transition-state theory on ωB97M-V//r2SCAN+rVV10 predicts that the reaction O-H* + Ru(cymene)(chd) → O-Ru(chd)(cymene·H)* (Ru(cymene)(chd) = (1,3-cyclohexadiene)(p-cymene)ruthenium) on amorphous SiO2 with 4.1 OH per nm² (1.45 nm² cell, gas at 10 Pa) (remark: r2SCAN+rVV10 missed its lab check on sticking probabilities; a lower path may exist; one patch of a glass that a learned potential made; the adsorbed and transition states count from slightly different forms of the surface; the product can fall back, so it assumes a further step that takes 1 s; the reference surface relaxed to a lower form; the slab has a lower form; with estimated vibrations) has a log10(r_net / s⁻¹) per site at 150 °C, competing reactions neglected of -9.0, a log10(r_net / s⁻¹) per site at 250 °C, competing reactions neglected of -8.7, a log10(r_net / s⁻¹) per site at 350 °C, competing reactions neglected of -9.9 and a log10(r_net / s⁻¹) per site at 450 °C, competing reactions neglected of -10.7.
PBEsol on HSE06 geometries predicts that nickel in an interstitial position in GaN (charge +1, spin 1/2, about Cs symmetry, nucleus: N with 4 Ga at 1.94 to 2.07 Å and 1 Ni at 1.98 Å, 1.98 Å from the atom with the most spin, mean of 2 alike) has an isotropic ¹⁴N hfcc of 6.41 MHz, a ¹⁴N anisotropic hyperfine constant b (A∥ = a + 2b) of 3.38 MHz, a ¹⁴N quadrupole coupling constant e²qQ/h of 1.21 MHz and a site spin magnetisation (Voronoi-cell integration) of 0.058 electrons.
r2SCAN+rVV10 predicts that the reaction OH(surface) + HF(g) → F(surface) + H2O(g) on rearranged model of amorphous InGaZnO4 with OH termination in which fluorine replaces 6.9 OH groups per square nanometer (surface unit cell of 1.16 nm²) (remark: not checked against measurements; one patch of a glass that a learned potential made) has a mean ΔE_rxn from zero up to this coverage of -0.14 eV and a mean ΔE_rxn from 5.2 nm⁻² up to this coverage of 0.01 eV.
rev-vdW-DF2 on r2SCAN+rVV10 geometries gives the reaction Si-H + H2 → Si-H + H2 of one molecule with one Si-H bond in hydrogenated amorphous silicon nitride (a-SiN:H, 20 at.% H, Si44N62H26 supercell) (site-averaged over 3 representative bonds) (remark: the same calculation in r2SCAN+rVV10 missed its lab check on reaction energies; the glass is a bond-switching model; an exchange, so it measures only a rearrangement of the glass) a reaction energy ΔE (from the isolated molecule and bare glass, byproduct released as gas, negative if favorable) of 0.00 eV.